{"compound": "V2Pt3S3Se7", "space_group": "No. 8", "system": "ultrathin sheet, number of layers: 1", "method": "HSE06+D3(BJ)", "magnetic moment per atom [Bohr magnetons per atom]": 0.13}